DFT results

When a Zn atom (bonded to 4 O; 3.80 Å from the defect) at an O vacancy holding one H (charge -1; as H on metal; the missing O was bonded to 2 In and 1 Ga; nearest metals Zn at 1.7 Å, In at 2.0 Å, In at 2.5 Å, Zn at 3.0 Å and Ga at 3.5 Å) in InGaZnO$_4$ (amorphous, quench rate = 270 K/ps) is calculated with r2SCAN (remark: not checked against measurements; a learned potential made the glass; it may ionize in a larger cell; metals trap two of the electrons, and in HSE06 such forms are almost never as stable as charge +1; without the cell's charged background, about 0.2 eV higher per unit of positive charge; with the core hole its sign may differ), the Zn 1s binding energy shift in the initial-state approximation, relative to the Zn mean in the pristine film is 0.06 eV and the defect-induced initial-state shift in the Zn 1s binding energy of the same atom is 0.05 eV.